[optB88-vdW//rev-vdW-DF2] surface-bound CHCHCHC on aluminum-terminated Al3Ti(110) (remark: the same calculation in rev-vdW-DF2 missed its lab check): formation energy (against CH4(g) and H2(g)) = 4.38 eV
[r2SCAN on r2SCAN+rVV10 geometries] pristine Ru(0001), C atom (in C2H5Zn; bonded to 2 H, C and Zn) of the adsorbed product of the step ZnEt2 → ZnEt* + Et*, coverage 0.99 per nm² (remark: the product may have lower forms; a charge-transfer final state, so the main line may lie higher): Bader charge of C (with the core hole, counting its charge) = -1.12 e, adsorbate's gain of Bader electrons with the core hole (which overstates the charge transfer) = 0.67
[optB88-vdW//rev-vdW-DF2] Si(CH3)(N(C(CH3)(NCH(CH3)2))(CH(CH3)2)) adsorbed on Co(0001) (remark: the same calculation in rev-vdW-DF2 missed its lab check): formation energy (against CH4(g), SiH4(g), NH3(g) and H2(g)) = 4.52 eV
[scalar-relativistic CCSD(T)] neutral Ge atom interacting with a neutral Cs atom in vacuum, lowest electronic state found, relative to the separate atoms (remark: not checked against measurements): interaction energy (1.3 Å apart) = 64.80 eV, interaction energy (1.4 Å apart) = 45.06 eV, interaction energy (1.5 Å apart) = 31.34 eV, interaction energy (1.6 Å apart) = 21.78 eV, interaction energy (1.8 Å apart) = 10.46 eV, interaction energy (2 Å apart) = 4.908 eV
[r²SCAN] Si2N2O in #36, H-H pair (H_i–H_i), charge 0, Cs symmetry, local vibrational mode: the only one, mainly a stretch of H-H: share of the mode's kinetic energy (on one of the defect's two H) = 0.50, share of the mode's kinetic energy (on the other of the defect's two H) = 0.50
[DD-r2SCAN] m-HfO2, interstitial Ru (Ru_i), net spin 2 μB at charge +2 and 1 μB at charge +1 (remark: the spin is unsure): transition level above valence band (+2/+1) = 3.20 eV, transition level below conduction band (+2/+1) = 3.38 eV
[ωB97M-V//ωB97X-D3(BJ)] gaseous RuO(OH)2, name: dihydroxooxoruthenium (remark: not checked against measurements): anion vertical detachment energy = 2.26 eV
[HSE06 ΔSCF on r2SCAN geometries] amorphous InGaZnO4 with a low mass density of 4.75 g cm⁻³, Zn atom (neighbours O at 1.93, 1.97, 2.03 and 2.05 Å; nearest metal Zn at 2.99 Å), defect-free, quenched sample 1 (remark: not checked against measurements; a learned potential made the glass): core-level Zn 2p binding-energy shift (relative to its element's mean in the defect-free film) = -0.54 eV
[optB88-vdW//r2SCAN+rVV10] bare WC(0001), ending in W, H2 adsorbed, 0.88 nm² cell (remark: not checked against measurements): molecular adsorption energy (negative if bound) = -0.41 eV
[LC-ωPBE-D3(BJ)/SMD//B3LYP-D4] the aqueous cleavage of the Ge-O bond of Ge(OH)3-OSi(OH)3 (a cluster model of SiGe's oxide) by OH⁻, 3 further explicit waters, etchant at 1 mol/L, associative path (remark: this method missed its lab check; the change with temperature is unreliable): log10 of the Eyring rate per bond in s⁻¹ (80 °C, 1 mol/L of etchant) = 8.1
[HSE06 on r2SCAN geometries] amorphous 1:3:2 indium-gallium-zinc oxide, O atom (bonded to 2 Ga and 1 Zn; 3.06 Å from the defect) at an O vacancy holding one H (charge +1; as H on metal; the missing O was bonded to 2 Ga and 1 Zn; nearest metals Ga at 1.7 Å, Zn at 1.9 Å, Ga at 2.1 Å, Ga at 2.9 Å and In at 3.5 Å) (remark: such values missed their lab check; a learned potential made the glass): quadrupole coupling C_Q of ¹⁷O = 6.05 MHz
[transition-state theory on r2SCAN+rVV10] bare W(110) surface, MoOCl4 adsorbed on a full inhibitor layer of butanethiol (bound by BuSH → C4H9* + S* + ½ H2; 2.7 per nm²), less one molecule per cell,, 1.48 nm² cell (remark: not checked against measurements; with estimated vibrations): Arrhenius activation energy of molecular desorption (400 °C) = 4.94 eV, log10 of the prefactor of molecular desorption in s⁻¹ (400 °C) = 18.0, log10 of the rate constant of molecular desorption in s⁻¹ (250 °C) = -29.7, log10 of the rate constant of molecular desorption in s⁻¹ (400 °C) = -19.0, log10 of the rate constant of molecular desorption in s⁻¹ (550 °C) = -12.3
[rev-vdW-DF2] CH3O-covered Hf/N-terminated HfN(100), 1.03 nm² cell (remark: lies above a mixture of thinner and denser layers in rev-vdW-DF2; the program warned about an electronic state): work function (2.9 per nm²) = 3.10 eV, mean Bader charge per adsorbate (2.9 per nm²) = -0.65 e, work function (3.9 per nm²) = 2.99 eV, mean Bader charge per adsorbate (3.9 per nm²) = -0.63 e, work function (5.8 per nm²) = 3.05 eV, mean Bader charge per adsorbate (5.8 per nm²) = -0.62 e
[r²SCAN] wurtzite GaN in P63mc, interstitial F, in its lowest form at each charge (remark: not checked against measurements): lowest principal value of the elastic dipole (positive if it expands the crystal) (charge -1, Fermi level at the valence band top) = 9.1 eV, middle principal value of the elastic dipole (positive if it expands the crystal) (charge -1, Fermi level at the valence band top) = 9.1 eV, highest principal value of the elastic dipole (positive if it expands the crystal) (charge -1, Fermi level at the valence band top) = 12.3 eV
[r²SCAN] amorphous 3:1:2 indium-gallium-zinc oxide, O atom (bonded to 2 In and 1 Ga; 3.59 Å from the defect) at interstitial H (charge +1; as a hydroxyl; nearest metals Zn at 2.3 Å, Ga at 2.4 Å, Zn at 2.7 Å, In at 2.8 Å and Ga at 2.9 Å) (remark: such values missed their lab check; a learned potential made the glass): quadrupole coupling C_Q of ¹⁷O = -3.27 MHz, field-gradient asymmetry η = 0.77
[r2SCAN with HSE06 band edges] zinc-blende CdS in #216, C substitutional on S (C_S): zero phonon line (hole capture at charge -1) = 1.15 eV, relaxation energy (hole capture at charge -1) = 0.40 eV, mean phonon energy (hole capture at charge -1) = 21 meV, lower bound on the Huang Rhys factor (hole capture at charge -1) = 19.4, classical barrier to nonradiative capture (hole capture at charge -1) = 0.35 eV, emission width at 300 K (hole capture at charge -1) = 0.35 eV
[r²SCAN] Si3Ge in the P-4m2 structure with 0.694% substitution of Si by B (2.5×10²⁰ cm⁻³), ordered alloy, periodic array of neutral dopants, site beside 4 Si, at the undoped r2SCAN lattice, site symmetry -42m (remark: not checked against measurements; another form is close in energy, and other methods may prefer it): mean nearest-neighbor distance of B = 2.090 Å, displacement of B from the lattice site = 0.00 Å, mean nearest-neighbor distance of the replaced atom in the undoped host = 2.362 Å, mean linear lattice strain if the cell were freed = -0.155 %, lattice strain along c if the cell were freed = -0.118 %, lattice strain perpendicular to c if the cell were freed = -0.173 %
[ωB97M-V//r2SCAN+rVV10] AlMe2Cl adsorbed on fluorinated α-Al2O3(0001), with 5.1 terminal F and 5.1 bridging F per nm², coverage 0.73 per nm², intact (remark: not checked against measurements; counts from the monomer, though the vapour can be largely dimers): adsorption energy (negative if bound) = -1.76 eV
[harmonic transition-state theory on rev-vdW-DF2] CHCHC(ads) → CCHC(ads) + H(ads) on the Ir(211) surface (remark: this method missed its lab check on barriers): log10 of the forward rate constant in s⁻¹ (200 °C) = 1.1, log10 of the forward rate constant in s⁻¹ (300 °C) = 3.3, log10 of the forward rate constant in s⁻¹ (400 °C) = 4.8, log10 of the backward rate constant in s⁻¹ (300 °C, per site at unit coverages) = 5.1
[TASK on r2SCAN geometries] Hf-substituted ZnO (P63mc, Zn-site dopant fraction 2.78%, dopant concentration 1.2×10²¹ cm⁻³), periodic array of neutral dopants, at the undoped r2SCAN lattice, no spin-orbit coupling (remark: not checked against measurements): number of free electrons per dopant = 2
[GGA-PBEsol] PtAl2 in #225, fluorite-type structure, in tension along [110], other stresses relaxed (remark: not checked against measurements; in r2SCAN an instability sets in before the peak; the crystal gives way abruptly): engineering tensile strain at the peak stress = 18.8 %
[RPBE//r2SCAN+rVV10] Si(100)-(2×1), with one F on each dimer atom, etch step (*O)(*Si)(*SiF)SiF + HF(g) → (*O)(*Si)SiF2 + *SiHF (HF breaking the Si-Si dimer bond; O inserted in one of its back bonds), 1.18 nm² cell (remark: r2SCAN+rVV10 missed its lab check on barriers): activation barrier (from the adsorbed state) = 1.44 eV, transition-state energy (relative to the separated reactants) = 1.46 eV, reverse barrier = 2.74 eV
[HSE] Cu2O in #224, interstitial Si (Si_i) (remark: a lower state may be missing; spin-orbit coupling matters here, and is left out; a charge may not be stable; this method missed its lab check): transition level above valence band (+2/+1) = 0.09 eV, transition level below conduction band (+2/+1) = 1.95 eV
[r2SCAN+rVV10] Y-substituted wurtzite Al0.83Sc0.17N (12.5% cation-site substitution), stress-free, one quasi-random Al34Sc8Y6N48 cell: static permittivity perpendicular to c (at fixed strain) = 9.60, static permittivity along c (at fixed strain) = 12.80
[PBEsol on HSE06 geometries] beta-Si3N4 in P63/m, Ge on N's site, charge 0, spin 1/2, on the N site with 3 Si at a mean 1.73 Å, about C3h symmetry, nucleus: Si with 4 N at 1.71 to 1.74 Å, 4.4 Å from the atom with the most spin, mean of 6 alike (remark: this charge is never the stable one; the isotropic part lacks core polarization): isotropic ²⁹Si hyperfine coupling a = -4.97 MHz, axial ²⁹Si hyperfine coupling b (A∥ = a + 2b) = -0.52 MHz
[RPBE] gallium dangling bond back-bonded to three nitrogen atoms near the interface of SiO2 on polar Al0.25Ga0.75N faces, 0.6 Å into the Al0.25Ga0.75N from interface 1, the metal face, (0001), of Al0.25Ga0.75N against SiO2, total charge 0, reaction: Ga• + H2 → Ga-H + H (remark: one path at one site in one model; the H2 is bound to the site; the released atom ends up bonded, not free; not checked against measurements): energy of the initial state relative to the neutral dangling bond alone and H2 in the gas = 0.11 eV, energy of the transition state relative to the neutral dangling bond alone and H2 in the gas = 1.14 eV, energy of the final state relative to the neutral dangling bond alone and H2 in the gas = 0.34 eV, reaction energy from separated reactants to separated products = 1.52 eV
[HSE06 ΔSCF] Al2O3/Al0.25Ga0.75N(0001), N atom (bonded to 1 Al at 1.90 Å and 3 Ga at 1.95 to 1.96 Å; 6.1 Å into the Al0.25Ga0.75N from the interface at the N face (000-1) of Al0.25Ga0.75N) in a stack (remark: atoms' shifts narrowly missed their lab check; one small model of the interface; the glass has partly ordered): core-level N 1s binding-energy shift (relative to the mean line inside the Al0.25Ga0.75N) = 0.00 eV
[RPBE on r2SCAN+rVV10 geometries] short-circuited metal-insulator-metal stack (metal: Pt(111), insulator: wurtzite ZnO(0001)), 8 cation planes thick, fcc Pt strained to fit the film, abrupt single-domain model (remark: the same calculation in r2SCAN+rVV10 missed its lab check; carriers spilled into the film in r2SCAN+rVV10, so barriers and fields reflect a pinned band edge, not the interface; includes any change in the interface's bonding): change in the electron barrier on polarization switching (pointing away from the electrode minus toward it) = -0.60 eV
[LAK + Boltzmann transport with a constant mean free path] KCu4As2 in #166, r2SCAN structure (remark: the same calculation in r2SCAN missed its lab check; the mean Hall coefficient's sign depends on the scattering that is assumed; so anisotropic that a polycrystal's value can lie far from the mean; numerically unsure, as it hardly conducts in one direction): apparent carrier density from the size of the mean Hall coefficient at 295 K = 0.460 ×10²² cm⁻³
[r²SCAN] α-quartz SiO2 in P3221, interstitial Ag, net spin 0 μB at charge +1 and 1 μB at charge 0 (remark: one charge is never the lowest (negative U); one vibration describes it poorly; from an extrapolated curve; such values missed their lab check): Huang Rhys factor (charge 0, from the geometry of charge +1) = 78
[r²SCAN] cubic diamond (C), substitutional H impurity (H_C): Bader charge of the H atom (defect charge +1) = 0.06 e, Bader charge of the H atom (defect charge 0) = 0.08 e, Bader charge of the H atom (defect charge -1) = 0.16 e, Bader charge of the H atom (defect charge -2) = 0.25 e
[transition-state theory on optB88-vdW//r2SCAN+rVV10] bare Cu(111) surface, H2O adsorbed on a full inhibitor layer of acetic acid (bound by AcOH → C2H3O2* + ½ H2; 6.7 per nm²), 1.48 nm² cell, gas at 10 Pa (remark: r2SCAN+rVV10 missed its lab check on layers' densities and losses; includes a rearrangement of the surface): log10 of the equilibrium fractional coverage by the intact molecule, ignoring reactions (250 °C) = -10.4